According to binary-encounter-Bethe (BEB) theory on G0W0 levels//ωB97X-D3(BJ), gaseous SiMe2(OSiMe3) (name: dimethyl(trimethylsiloxo)silicon) (remark: not checked against measurements) has an electron-impact TICS at 8 eV of 0.0870 Å², an electron-impact TICS at 10 eV of 0.412 Å², an electron-impact TICS at 12 eV of 1.11 Å², an electron-impact TICS at 15 eV of 3.34 Å², an electron-impact TICS at 20 eV of 9.20 Å² and an electron-impact TICS at 30 eV of 17.2 Å². According to r2SCAN on r2SCAN+rVV10 geometries, the reaction Si-H + HBr → Si-Br + H2 of one molecule with one Si-H bond in amorphous hydrogenated silicon carbonitride (a-SiCN:H) containing 21 at.% hydrogen (Si46N32C26H28 model) (at a single Si–H bond (length 1.49 Å) picked for a low-lying product, the Si attacked having 1 H, 2 N and 1 C bonded and the H leaving having 1 Si) (remark: barely checked against measurements; the glass is a bond-switching model; this glass's gap and easiest reactions may be those of defects; probably about 0.2 eV too low, to judge by coupled cluster on molecules) has a ΔE‡ (relative to the separated gas molecule and glass) of 1.43 eV and an energy barrier relative to the most stable pre-reaction complex at the bond of 1.17 eV. According to RPBE//rev-vdW-DF2, CoH(PF3)4(ad) → Co(PF3)4(ad) + H(ad) on Co/Si-terminated CoSi(100) precovered with 20.5 × 10¹⁴ Co atoms/cm² (cell cross-section 1.56 nm^2) (remark: may include the slab's own magnetism; it may split as it lands; the reactant is unbound in this method, so this means little) has a reaction barrier measured from the adsorbed reactant of 0.22 eV. According to HSE06 hybrid DFT, Mo replacing Zr (Mo_Zr) in t-O2Zr (μi = μi(pure element) for every species) (remark: a hybrid suits this metal reservoir poorly; not checked against measurements) has a formation energy at the VBM for charge state +2 of -0.13 eV. At the r2SCAN+rVV10 level, a single W adatom on 1 ML pseudomorphic Ir/Cu(111) (remark: this method missed its lab check on metal adatoms; the adatom is metastable, as it's lower once it enters or rearranges the surface; the adatom is partly embedded, or the surface buckles under it; the added element's arrangement is assumed) shows an adatom adsorption energy E_ads (gas-phase atom as zero, negative if bound) of -6.695 eV. At the HSE06 hybrid DFT level, Fe replacing Al (Fe_Al) in 2H-AlN (charge +1, spin 2, about C3v symmetry, nucleus: N with 1 Fe at 1.89 Å and 3 Al at 1.95 Å, 1.89 Å from the atom with the most spin) shows a ¹⁴N principal hyperfine coupling constant (smallest in magnitude) of 4.09 MHz, a ¹⁴N principal hyperfine coupling constant (middle by magnitude) of 4.09 MHz, an A(¹⁴N) principal value (largest in magnitude) of -7.07 MHz and a core contribution to A_iso(¹⁴N) of 2.50 MHz. According to TASK, N on O's site with added H near the interface of amorphous Al2O3 on β-Ga2O3(-201) (1.1 Å into β-Ga2O3 from interface 1) (remark: one site in one model; a metastable level in HSE06; the passivant doesn't stay bonded at the defect; its depth differs with its charge; the same calculation in HSE06 missed its lab check) has a (+1/0) defect level above EV of β-Ga2O3 of 0.35 eV. According to a mean-field microkinetic model on r2SCAN+rVV10//rev-vdW-DF2 (worse than guessing on published processes), thermal ALD of W on W(110) from WF6, then H2 (doses: 10 Pa for 2 s then 100 Pa for 10 s, with 5 s purges) (remark: this model missed its lab check; self-limited growth) has a net growth per cycle (GPC) of W at 300 °C of 0.77 atoms/nm² and a net growth per cycle (GPC) of W at 400 °C of 2.1 atoms/nm². According to HSE06 on r2SCAN geometries, an O atom (bonded to 3 Zn; 3.63 Å from the defect) at interstitial H (charge -1; as a hydroxyl; nearest metals Zn at 2.4 Å, Zn at 2.5 Å, Zn at 2.6 Å, Zn at 2.6 Å and Zn at 2.8 Å) in amorphous Ga-Zn oxide (Ga:Zn = 1:5) (remark: such values missed their lab check; a learned potential made the glass; it may ionize in a larger cell; metals trap two of the electrons, and in HSE06 such forms are almost never as stable as charge +1; includes a lasting rearrangement of the glass) has a ¹⁷O quadrupole coupling constant (C_Q) of 3.76 MHz. At the transition-state theory on r2SCAN+rVV10 level, the etch step (*Ge)2(*GeBr)GeBr + HF(g) → (*Ge)2(*GeBr)GeF + HBr(g) (HF replacing Br) on (2×1) Ge(100) with one bromine atom chemisorbed on each atom of the surface dimers (supercell cross-section 1.28 nm²) (remark: this method missed its lab check on barriers) shows a log10 of the reaction rate per free site in s⁻¹ from the gas phase at 1 Torr and 25 °C of -10.4, a log10 of the reaction rate per free site in s⁻¹ from the gas phase at 1 Torr and 250 °C of -4.7, a log10 of the reaction rate per free site in s⁻¹ from the gas phase at 1 Torr and 600 °C of -1.5, a log10 of the forward rate constant (s⁻¹) at 25 °C, starting from the adsorbed reactant of -5.4, a log10 of the forward rate constant (s⁻¹) at 250 °C, starting from the adsorbed reactant of 2.4 and a log10 of the forward rate constant (s⁻¹) at 600 °C, starting from the adsorbed reactant of 6.5. According to HSE06 hybrid DFT, a S–H defect pair (S_C–H_i) in diamond (C) (most stable configuration of each charge state) has a Fermi level above EV at which the stable charge state changes between +1 and 0, for a hydrostatic volume change of -1.5% of 4.073 eV, a Fermi level above EV at which the stable charge state changes between +1 and 0, for a hydrostatic volume change of +1.5% of 4.027 eV, a defect level (+1/0) above Ev with -2% biaxial strain in the (001) plane, in the energetically preferred orientation of 3.842 eV, a defect level (+1/0) above Ev with +2% biaxial strain in the (001) plane, in the energetically preferred orientation of 3.566 eV, an ε(+1/0) − E_VBM for the lowest-energy orientation under [110] uniaxial stress at -1% strain of 3.943 eV and an ε(+1/0) − E_VBM for the lowest-energy orientation under [110] uniaxial stress at +1% strain of 3.819 eV. According to r2SCAN meta-GGA, a Ti vacancy in a stack of amorphous HfO2 between TiN(001) electrodes with 5.2 more O per nm² (4.3 Å into the electrode, measured from interface 1, bonded to 6×N, 8.6×10¹³/cm²) (remark: one site in one model; only its sign was checked against measurements) has a ΔSBH for electrons (positive = increase in effective work function) of 0.06 eV. At the LAK on r2SCAN geometries level, an In atom (bonded to 5 O; 2.74 Å from the defect) at an O vacancy (charge 0; the missing O was bonded to 2 In and 1 Ga; nearest metals In at 1.5 Å, Ga at 1.7 Å, Zn at 2.5 Å, In at 2.7 Å and Ga at 3.0 Å) in amorphous InGaZnO4 of low density (4.75 g/cm³) (remark: such values missed their lab check, which had only other elements; a learned potential made the glass; includes a lasting rearrangement of the glass) shows a quadrupole coupling constant C_Q of ¹¹⁵In of 383 MHz. At the HSE06 ΔSCF on r2SCAN geometries level, the O atom (of those within 4 Å) whose 1s level changes most at an O vacancy (charge 0) in amorphous Ga-Zn oxide (Ga:Zn = 2:1) (remark: not checked against measurements; a learned potential made the glass; some sites include a lasting rearrangement of the glass) shows an O 1s core-level shift (CLS) from the mean O 1s binding energy of the defect-free film, averaged over the 3 sites with 1 Ga and 3 Zn nearest neighbours of 0.08 eV. According to r2SCAN meta-GGA, an O atom (neighbours Ga at 1.90 Å (which has 4 O), Zn at 1.99 Å (4 O), Zn at 2.07 Å (4 O), Zn at 2.10 Å (4 O); 2.2 Å from the defect) at an O vacancy (charge +2; the missing O was bonded to 2 Ga and 1 Zn; nearest metals Ga at 2.0 Å, Zn at 2.5 Å, Zn at 3.1 Å, Ga at 3.2 Å and Zn at 3.4 Å) in amorphous indium gallium zinc oxide with an atomic ratio of In:Ga:Zn = 1:3:6 (remark: not checked against measurements; a learned potential made the glass; includes a lasting rearrangement of the glass; without the cell's charged background, about 0.2 eV higher per unit of positive charge; with the core hole its sign may differ) has an initial-state O 1s binding energy relative to the average for oxygen in the defect-free film of 1.04 eV and an initial-state O 1s core-level binding energy shift relative to the same atom in the defect-free structure of 1.49 eV. At the G0W0@ωB97X-D3(BJ)//ωB97X-D3(BJ) level, gaseous InMe2(NHMe) (name: dimethyl(methylamido)indium) (remark: not checked against measurements) shows an ionisation energy of occupied level 8, counted from the highest, degenerate levels grouped of 15.5 eV, an ionisation energy of occupied level 9, counted from the highest, degenerate levels grouped of 20.7 eV, an ionisation energy of occupied level 10, counted from the highest, degenerate levels grouped of 21.6 eV, an ionisation energy of occupied level 11, counted from the highest, degenerate levels grouped of 23.7 eV, an ionisation energy of occupied level 12, counted from the highest, degenerate levels grouped of 23.8 eV and an ionisation energy of occupied level 13, counted from the highest, degenerate levels grouped of 26.2 eV. At the r2SCAN on HSE06 geometries level, Be on Ga's site next to Fe on Ga's site in wurtzite GaN (space group P63mc) (charge 0, spin 3, about C1 symmetry, nucleus: Ga with 4 N at 1.93 to 1.95 Å, 5.52 Å from the atom with the most spin) (remark: a state with opposed spins is lower; not HSE06's ground state) shows a ⁶⁹Ga quadrupole coupling constant of 13.6 MHz and a net spin within the atom's Voronoi cell of -0.007 electrons. According to TASK, a single Ge vacancy in the near-interface region of GeO2 on (001)-oriented Ge (5.1 Å into Ge from interface 1, 4-fold Ge-coordinated site) (remark: one site in one model; one charge is only metastable; not converged with the cell's size; the same calculation in HSE06 missed its lab check) has a +1/0 trap level above the germanium valence band edge of -0.47 eV and a -2/-3 trap level above the germanium valence band edge of 0.75 eV. According to r2SCAN meta-GGA, the recoil ejection of Mg from the surface of initially bare MgO(100), then modified (O replaced by 2 F: 5.7 per nm²) (kick along the outward normal to the Mg atom, which has 3 Mg-O and 2 Mg-F bonds to the surface and lies 2.27 Å below the highest atom, 1.41 nm² cell at 0 K) (remark: not checked against measurements) has an unrelaxed removal energy of neutral Mg (all atoms fixed) of 11.61 eV. According to r2SCAN+rVV10, the reaction CCl4(g) → CCl3* + Cl* (dissociative adsorption) at the two atoms of one dimer (bare As and bare As) on pristine GaAs(001) c(4×4)β (dimer at the centre of its block, simulation cell of 1.28 nm²) has a C-As bond length of the newly formed bond in the product of 2.06 Å and a Cl-As bond length of the newly formed bond in the product of 2.38 Å. At the r2SCAN meta-GGA level, a Ga atom (bonded to 5 O; 3.81 Å from the defect) at an O vacancy holding two H (charge 0; as two H on metals; the missing O was bonded to 1 In and 2 Ga; nearest metals Ga at 1.8 Å, In at 2.2 Å, Ga at 2.4 Å, Ga at 3.4 Å and Ga at 3.8 Å) in amorphous indium gallium zinc oxide with an atomic ratio of In:Ga:Zn = 2:3:1 (remark: such values missed their lab check; a learned potential made the glass) shows a C_Q(⁷¹Ga) of -34.3 MHz and an EFG asymmetry parameter η of 0.51. At the r2SCAN meta-GGA level, a Zn atom (bonded to 4 O; 2.92 Å from the defect) at an O vacancy holding one H (charge -1; as H on metal; the missing O was bonded to 4 Zn; nearest metals Zn at 1.7 Å, Zn at 1.7 Å, Zn at 1.9 Å, Zn at 2.3 Å and Zn at 3.2 Å) in amorphous ternary oxide containing indium and zinc in a mole ratio of 1 to 2 (remark: not checked against measurements; a learned potential made the glass; it may ionize in a larger cell; metals trap two of the electrons, and in HSE06 such forms are almost never as stable as charge +1; without the cell's charged background, about 0.2 eV higher per unit of positive charge; with the core hole its sign may differ) shows an initial-state Zn 1s binding energy relative to the average for zinc in the defect-free film of 0.03 eV and an initial-state Zn 1s core-level binding energy shift relative to the same atom in the defect-free structure of 0.08 eV. According to G0W0@ωB97X-D3(BJ)//ωB97X-D3(BJ), gaseous Bi(SH) (name: (sulfanyl)bismuth) (remark: not checked against measurements) has an ionisation energy of occupied level 7, counted from the highest, degenerate levels grouped of 13.8 eV, an ionisation energy of occupied level 8, counted from the highest, degenerate levels grouped of 17.0 eV, an ionisation energy of occupied level 9, counted from the highest, degenerate levels grouped of 18.7 eV and an ionisation energy of occupied level 10, counted from the highest, degenerate levels grouped of 22.3 eV. According to HSE06 hybrid DFT, a C–Zn defect pair (C_O–Zn_Al) in alpha-Al2O3 (most stable configuration of each charge state) (remark: not checked against measurements) has a P_min (q = +1, EF at VBM), lowest principal value of the elastic dipole tensor Pij (P > 0 for expansion) of 5.4 eV, a second-largest principal value of the elastic dipole tensor Pij at q = +1 with the Fermi level at the valence band edge (positive sign for expansion) of 14.3 eV and a P1 in the +1 charge state for EF = Ev (elastic dipole principal values ordered P1 ≥ P2 ≥ P3, positive for dilatation of the crystal) of 23.8 eV. At the r2SCAN ΔSCF level, a Hf–Zr defect pair (Hf_Y–Zr_Y) in cubic O3Y2 (space group Ia-3, no. 206) (charge 0, on the Y site with 6 O at 2.25 to 2.33 Å, atom: O with 1 Hf at 2.02 Å and 2 Y at 2.24 to 2.31 Å, 2.0 Å from the defect) (remark: such values missed their lab check) shows an O 1s BE shift vs. pristine crystal of -0.17 eV, an initial-state component of the oxygen 1s XPS chemical shift, referenced to the defect-free host of -0.01 eV and a core-hole screening component of the oxygen 1s XPS chemical shift vs. the defect-free crystal of -0.16 eV. According to LAK on r2SCAN geometries, an O atom (bonded to 2 In and 1 Ga; 3.89 Å from the defect) at an O vacancy (charge 0; the missing O was bonded to 1 In and 2 Ga; nearest metals Ga at 1.7 Å, Ga at 2.0 Å, In at 2.4 Å, In at 2.9 Å and Ga at 3.7 Å) in amorphous ternary oxide containing indium and gallium in a mole ratio of 2 to 1 (remark: such values missed their lab check; a learned potential made the glass; it may ionize in a larger cell) has a ¹⁷O quadrupole coupling constant (C_Q) of 5.00 MHz. At the HSE06 hybrid DFT level, a Mg–Y defect pair (Mg_Ti–Y_Ti) in anatase O2Ti (most stable configuration of each charge state) (remark: an unsure charge correction; the pair may not be bound; its two charges lie on unlike sites or axes; not checked against measurements) shows a Fermi level above EV at which the stable charge state changes between -1 and -3, for a hydrostatic volume change of +1.5% of 1.506 eV, a thermodynamic transition level ε(-1/-3) relative to the valence band maximum under +2% biaxial strain in the (001) plane of 1.335 eV and an ε(-1/-3) − E_VBM for the lowest-energy orientation under [100] uniaxial stress at +1% strain of 1.464 eV. At the harmonic transition-state theory on RPBE//rev-vdW-DF2 level, the reaction Al(EtCp)I* → AlI* + (EtCp)* on Al-terminated Ni2Al3(10-11) (remark: no saddle, as the path falls straight to the products) shows a log10 of the forward rate coefficient in s⁻¹ at 200 °C of 11.4, a log10 of the forward rate coefficient in s⁻¹ at 300 °C of 11.6, a log10 of the forward rate coefficient in s⁻¹ at 400 °C of 11.8 and a base-10 logarithm of the per-site reverse rate constant in s⁻¹ at 300 °C and unit coverages of 5.0. According to r2SCAN meta-GGA, a Ga atom (bonded to 4 O; to 5 O without the defect; 2.28 Å from the defect) at an O vacancy holding one H (charge +1; as H on metal; the missing O was bonded to 1 In and 2 Ga; nearest metals Ga at 1.7 Å, In at 2.1 Å, Ga at 2.3 Å, Ga at 3.2 Å and Ga at 3.4 Å) in amorphous In-Ga oxide (In:Ga = 1:5) (remark: not checked against measurements; a learned potential made the glass; without the cell's charged background, about 0.2 eV higher per unit of positive charge; with the core hole its sign may differ) has an initial-state Ga 1s binding energy relative to the average for gallium in the defect-free film of 0.84 eV and an initial-state Ga 1s core-level binding energy shift relative to the same atom in the defect-free structure of 0.69 eV. According to HSE06 hybrid DFT, C on O's site in wurtzite ZnO (space group P63mc) (net spin 3 μB at charge +1 and 2 μB at charge 0) (remark: one charge is never the lowest (negative U); such values missed their lab check) has a FWHM at 0 K of the luminescence from hole capture by a centre of charge 0 of 0.37 eV. According to rev-vdW-DF2, an ordered monolayer of the amine C18H39N (R-NH2 → RNH2*, R = octadecyl) on clean Au(111) (molecules packed at 5.49 per nm², 2 to a cell) (remark: not checked against measurements; without the herringbone reconstruction; not every molecule is bonded to the surface) has a reaction energy per molecule relative to the uncoated surface and gas-phase molecules (negative = favorable) of -2.06 eV and a reaction energy per unit area relative to the uncoated surface and gas-phase molecules (negative = favorable) of -11.3 eV/nm². According to DD-PBE0 on HSE06 geometries, Bi on Hf's site in HfSiO4 (space group I41/amd) (charge 0, spin 1/2, about D2d symmetry) has a total net spin on bismuth atoms of 0.27 electrons, a total net spin on hafnium atoms of -0.01 electrons, a total net spin on oxygen atoms of 0.72 electrons and a total net spin on silicon atoms of 0.02 electrons.